DFT results

We ran LAK on r²SCAN geometries on an O atom (bonded to 3 In and 1 Zn at 1.98 to 2.27 Å) in a-InGaZnO (In:Ga:Zn = 2:1:2) (melt-quench model no. 1, without defects) (remark: such values missed their lab check; a learned potential made the glass) and found that its NQCC C_Q for ¹⁷O is 1.21 MHz.
We ran LDA on the anatase polymorph of TiO2 with 1 Al and 1 V incorporated substitutionally at Ti sites for every 8 formula units (most stable ordering identified (P-42m), optimized at zero stress, undistorted anatase axes labeled so that a ≤ b, single-domain state at 0 K and fixed strain) (remark: the same calculation in r2SCAN+rVV10 missed its lab check; functionals disagree on whether it's polar) and found that its lowest eigenvalue of ε(0) is 31.8, its second-largest principal static dielectric constant is 71.6 and its maximum principal static relative permittivity is 71.6.
When the etch step (*Ge)(*Si)(*SiH)SiF + HF(g) → (*Ge)(*Si)SiF2 + *SiH2 (HF breaking the Si-Si dimer bond; Ge in place of one of the site's Si neighbours) on Si(100)-(2×1), with one H on each dimer atom (1.18 nm² cell) is calculated with transition-state theory on RPBE//r²SCAN+rVV10 (remark: r2SCAN+rVV10 missed its lab check on barriers), the log10 r (r in s⁻¹ per free site) from the gas phase at 1 Torr, 25 °C is -20.1, the log10 r (r in s⁻¹ per free site) from the gas phase at 1 Torr, 250 °C is -10.1 and the log10 r (r in s⁻¹ per free site) from the gas phase at 1 Torr, 600 °C is -4.7.
When intermetallic Li2Ga (space group Cmcm, orthorhombic) (r2SCAN-relaxed structure, c < a < b) is calculated with r²SCAN + SOC + Boltzmann transport with a constant relaxation time (remark: the same calculation in r2SCAN missed its lab check on Hall coefficients for a constant mean free path; a component's sign depends on the scattering that is assumed), the low-field Hall coefficient R0 for H ∥ a at T = 295 K is 1.48 ×10⁻¹⁰ m³/C, the initial slope dρ_H/dB of the ordinary Hall resistivity for B ∥ b at 295 K (negative if electron-like) is 0.310 ×10⁻¹⁰ m³/C, the low-field ordinary Hall coefficient RH at 295 K for B ∥ c is 0.447 ×10⁻¹⁰ m³/C and the direction-averaged ordinary low-field Hall coefficient RH at 295 K (negative for electrons) is 0.746 ×10⁻¹⁰ m³/C.
When the reaction Ti(CH3CH(CH3)O)* → Ti(CH3C(CH3)O)* + H* on Si-terminated C54-TiSi2(111) is calculated with RPBE//rev-vdW-DF2 (remark: this method puts whole depositions too far uphill), the energy of reaction with all species adsorbed separately is 0.86 eV.
When an O atom (bonded to 1 In and 2 Ga; 3.10 Å from the defect) at an O vacancy holding two H (charge 0; as two H on metals; the missing O was bonded to 2 In and 2 Zn; nearest metals In at 1.9 Å, In at 2.2 Å, Zn at 2.3 Å, Zn at 2.3 Å and Ga at 3.4 Å) in amorphous InGaZnO4 of low density (5.24 g/cm³) is calculated with r2SCAN (remark: not checked against measurements; a learned potential made the glass; with the core hole its sign may differ), the O 1s binding energy shift without final-state effects, relative to the O average in the defect-free film is 0.04 eV and the initial-state O 1s core-level binding energy shift relative to the same atom in the defect-free structure is 0.02 eV.
We ran rev-vdW-DF2 on CH3C on Al-terminated theta-CuAl2(001) (supercell area of 1.46 nm²) (remark: the surface itself rearranges) and found that its electron work function at a surface coverage of 8.9 nm⁻² is 3.81 eV, its layer-averaged Bader charge of the adsorbates at a surface density of 8.9 nm⁻² is -1.97 e, its electron work function at a surface coverage of 9.6 nm⁻² is 3.92 eV, its layer-averaged Bader charge of the adsorbates at a surface density of 9.6 nm⁻² is -1.97 e, its electron work function at a surface coverage of 10.9 nm⁻² is 3.86 eV and its layer-averaged Bader charge of the adsorbates at a surface density of 10.9 nm⁻² is -1.97 e.
When a free-standing (110) slab, 0.7 nm thick, of Ta (space group Im-3m, cubic) (3-layer slab at 300 K, current in the [001] direction) is calculated with PBEsol on rescaled r²SCAN geometries (remark: not checked against measurements), the G_ball/W (ΔEF = -0.2 eV) is 15.8 G₀/nm, the G_ball/W (ΔEF = -0.1 eV) is 16.4 G₀/nm, the G_ball/W (ΔEF = +0.1 eV) is 16.7 G₀/nm and the G_ball/W (ΔEF = +0.2 eV) is 15.5 G₀/nm.
When a surface Ru atom (bonded to H, O and 9 Ru; 1.1 Å below the adsorbate-free surface's top heavy atom; one of 2 alike) beside reacted AlH3(NMe3) (split into C3H11AlN (on O and Ru) and H (on Ru)) on Ru(0001)-p(2×2)-O (θ = 1/4, hcp sites) (surface coverage 0.99 nm⁻²) is calculated with r²SCAN+rVV10 (remark: other products may be lower), the ruthenium–hydrogen bond length is 1.89 angstrom, the ruthenium–oxygen bond length is 2.01 angstrom, the shortest Ru-Ru bond distance is 2.59 angstrom and the largest bonded Ru–Ru distance is 2.82 angstrom.
When the second transition state in the aqueous cleavage of the Si-O bond of Si(OSiH3)2Cl-OSiH3 (a cluster model of SiO2) by acid hydrolysis with H3O⁺ (3 further explicit waters, etchant at 1 mol/L, associative path; at this point: Si-O breaks and 2 H transfers) is calculated with ωB97M-V/SMD//B3LYP-D4, the Wiberg bond index of the Si–O bond to the leaving group is 0.19, the IAO charge on the central Si atom is 1.76 e and the q_IAO(leaving O) is -0.87 e.
We ran r²SCAN+rVV10 on rev-vdW-DF2 geometries on an ordered monolayer of the carboxylic acid C9H18O2 (R-COOH → RCOO* + H*, R = octyl, H* on a surface anion) on bare monoclinic HfO2(-111) (remark: this kind of calculation missed its lab check) and found that its surface density that minimises the energy per molecule, of the two values 2.29 and 4.58 is 2.29 molecules/nm².
When a neutral As atom interacting with a neutral Re atom in vacuum (vs. Ecm, classical scattering on the repulsive part of V(r), lowest state found) is calculated with scalar-relativistic ωB97M-V (remark: not checked against measurements), the diffusion cross-section Q⁽¹⁾ at E = 100 eV is 4.73 Å², the diffusion cross-section Q⁽¹⁾ at E = 300 eV is 3.03 Å², the diffusion cross-section Q⁽¹⁾ at E = 1000 eV is 1.71 Å² and the diffusion cross-section Q⁽¹⁾ at E = 3000 eV is 0.960 Å².
When one NH3 molecule in a-Si4O5N2 (static geometry at the minimum-energy site of one simulation cell, centre 2.32 Å from the closest atom of the guest-free glass, closest contact N···Si = 2.01 Å) is calculated with r²SCAN+rVV10 (remark: a learned potential made the glass), the net molecular charge (Bader) is 0.05 e, the maximum bond length in the molecule is 1.023 angstrom, the greatest distance moved by any atom of the glass is 0.25 angstrom and the distortion energy of the glass matrix is 0.89 eV.
We ran r²SCAN ΔSCF on r²SCAN+rVV10 geometries on a Cl atom (in Cl4Ta; bonded to Ta, and to W of the surface; one of 3 alike) of reacted TaCl5 (split into Cl4Ta (on W) and Cl (on W)) on bare W(110) slab (surface coverage 0.88 nm⁻²) (remark: not checked against measurements; other products may be lower) and found that its core-level shift (CLS) of Cl 2p3/2, after addition of the surface's pre-adsorption work function, with respect to the mean over the distinct Cl atoms bound to Ta in the free TaCl5 molecule is -2.11 eV, its initial-state part of the Cl 2p3/2 shift (relative to Cl bonded to Ta in gaseous TaCl5, the mean over its unlike such atoms, after adding the adsorbate-free surface's work function) is 0.24 eV and its final-state (screening) part of the Cl 2p3/2 shift (relative to Cl bonded to Ta in gaseous TaCl5, the mean over its unlike such atoms, after adding the adsorbate-free surface's work function) is -2.35 eV.
We ran transition-state theory on RPBE on a single Ru adatom at an A step (with a square microfacet) of fcc Co(111) (remark: the same calculation in r2SCAN+rVV10 missed its lab check on barriers) and found that its single-path hop rate of a step-attached adatom along the step foot at 25 °C is 1e+08 s⁻¹, its single-path hop rate of a step-attached adatom along the step foot at 100 °C is 8e+08 s⁻¹, its single-path hop rate of a step-attached adatom along the step foot at 250 °C is 8.1e+09 s⁻¹ and its single-path hop rate of a step-attached adatom along the step foot at 400 °C is 2.9e+10 s⁻¹.
We ran r²SCAN-D4//ωB97X-D3(BJ) on gaseous Ni(PF3)2 (name: bis(trifluorophosphine)nickel) (remark: not checked against measurements; the double hybrid and the other functionals disagree) and found that its vertical ionisation energy (VIE) is 8.50 eV, its adiabatic ionization energy is 7.85 eV, its electron affinity (adiabatic) is 1.18 eV and its anion vertical detachment energy is 1.37 eV.
We ran optB88-vdW//rev-vdW-DF2 on H2 on Si-terminated tetragonal MoSi2(112) (remark: the same calculation in rev-vdW-DF2 missed its lab check) and found that its chemisorption or physisorption energy (negative if bound) is -0.08 eV.
We ran r2SCAN on diffusion of the interstitial C along the Σ5 (210)[001] symmetric tilt grain boundary in CsCl-type NiAl (remark: not checked against measurements) and found that its Em along [001] is 1.20 eV, its Em along [1-20] is 1.26 eV, its lowest-direction migration energy relative to bulk is 0.77 eV and its migration barrier in the easiest direction minus the bulk's, plus the segregation energy is -1.20 eV.
When intermetallic MgIn3 (space group Pm-3m, cubic) is calculated with PBEsol (remark: not checked against measurements), the SF, summed over both spins is 32.8 Å⁻², the ⟨vF⟩ is 14.5 ×10⁵ m/s and the g(EF), electronic density of states per atom at the Fermi level is 0.352 states/(eV atom).
When an O atom (bonded to 2 Ga and 1 Zn; 2.17 Å from the defect) at an O vacancy (charge +2; the missing O was bonded to 2 Ga and 1 Zn; nearest metals Zn at 1.9 Å, Ga at 2.2 Å, Zn at 2.5 Å, Zn at 2.6 Å and Ga at 2.9 Å) in amorphous In-Ga-Zn oxide (In:Ga:Zn = 1:1:2) is calculated with HSE06 on r²SCAN geometries (remark: such values missed their lab check; a learned potential made the glass; includes a lasting rearrangement of the glass), the NQCC C_Q for ¹⁷O is -5.11 MHz.
We ran harmonic transition-state theory on rev-vdW-DF2 on the reaction TiI* + H* → Ti* + HI* on Al-terminated γ-TiAl(110) (remark: this method missed its lab check on barriers; no saddle was found on the path) and found that its log10(kf/s⁻¹) at 200 °C, per site at unit coverages is -13.3, its log10(kf/s⁻¹) at 300 °C, per site at unit coverages is -8.4 and its log10(kf/s⁻¹) at 400 °C, per site at unit coverages is -4.9.
We ran a mean-field microkinetic model on RPBE//rev-vdW-DF2 (worse than guessing on published processes) on Rh growth on Rh(111) by thermal ALD with dicarbonyl(ethylcyclopentadienyl)rhodium followed by O2 and then CH3OH (doses: 10 Pa for 2 s then 100 Pa for 10 s then 100 Pa for 10 s, with 5 s purges) (remark: this model missed its lab check; the model has no sink for the precursor's carbon, so any that stays limits growth; unlimited, CVD-like growth from an endless supply of gas, with solid C favoured; may be a numerical spike) and found that its net growth per cycle of rhodium at a deposition temperature of 100 °C is 5.3 atoms/nm².
When an O atom (bonded to 3 Ga at 1.81 to 1.97 Å) in amorphous Ga2O3 (melt-quench model no. 2, without defects) is calculated with HSE06 on r²SCAN geometries (remark: such values missed their lab check; a learned potential made the glass), the NQCC C_Q for ¹⁷O is 5.53 MHz.
When initially bare Cu(110), after adsorbing 8.4 N per nm² (0.72 nm² cell) is calculated with RPBE//r²SCAN+rVV10 (remark: a rebuilt layer, which a real surface needn't reach; r2SCAN+rVV10 missed its lab check on level shifts), the surface work function is 4.68 eV and the Δφ vs. the unmodified surface is 0.38 eV.